Simulation summary

Formula	Space group	System	Theory	Remark	Result
Zr$_2$Pr$_2$O$_5$S$_2$	No. 139	(001) biaxial strain, ε = -3%	PET-OMat-S (machine-learned potential)	-	mean atomic volume 17.4 Å3/atom
CeNI	-	sheet	PBEsol	-	average nearest-neighbor distance 2.642 angstrom; separation of the outermost nuclei along the surface normal 6.029 angstrom; lattice constant a 3.960 angstrom; mean distance between the cerium site and the 4 closest atoms 2.270 angstrom
C$_8$H$_8$N$_{18}$O$_8$	No. 2	under biaxial strain of +2% in the (001) plane, other dimensions fixed	rVV10	doubtful	effective mass of electrons 8.75 m₀
Sn$_2$InCuO$_6$	No. 146	-	MACE-MPA-0 (machine-learned potential)	-	VRH shear modulus G 45.85 GPa; aggregate Young's modulus Y (VRH) 121.2 GPa; single-crystal elastic constant C11 236.6 GPa; single-crystal elastic constant C12 122.5 GPa; single-crystal elastic constant C13 65.67 GPa; single-crystal elastic constant C33 122.0 GPa
Ta4IrAg3	Pmmm	-	r2SCAN	-	ρ 15.31 g/cm³; average nearest-neighbor distance 2.818 angstrom; lattice constant a 4.066 angstrom; b lattice parameter 4.166 angstrom; lattice parameter c 7.937 angstrom; mean distance between the silver site and the 12 closest atoms 2.884 angstrom
P$_2$Se$_3$S	No. 8	-	HSE06+D3	-	mean atomic volume 23.4 Å3/atom
CdP$_2$	No. 33	(100) biaxial strain, ε = -1%	PET-MAD-S 1.6 (machine-learned potential)	-	elastic strain energy 1.139 meV/atom; mean biaxial stress (tension positive) -0.825 GPa
orthorhombic CoPtNiSi3	Pmm2	-	PBEsol	without LO-TO splitting	ω$_{max}$(Γ) 399 cm-1
Zn$_3$Hg$_2$Se$_2$STe$_2$	No. 1	59% unlike-species pairs, P1 ordering	PBEsol	-	ρ 6.599 g/cm³; average nearest-neighbor distance 2.479 angstrom; lattice constant a 7.285 angstrom; b lattice parameter 8.393 angstrom; lattice parameter c 9.390 angstrom
C$_{14}$H$_{24}$Ge$_2$	No. 12	-	HSE06+D3	-	theoretical energy band gap 5.75 eV
Zn$_3$Hg$_3$S$_2$Se$_4$	No. 156	-	Stillinger-Weber (force field)	-	VRH shear modulus G 25.84 GPa; aggregate Young's modulus Y (VRH) 68.50 GPa; single-crystal elastic constant C11 106.2 GPa; single-crystal elastic constant C12 50.39 GPa; single-crystal elastic constant C13 43.71 GPa; single-crystal elastic constant C33 101.2 GPa
C$_2$H$_8$Cl$_2$N$_4$Se$_2$Zn	No. 2	-	rVV10	-	formation energy per atom -0.38 eV/atom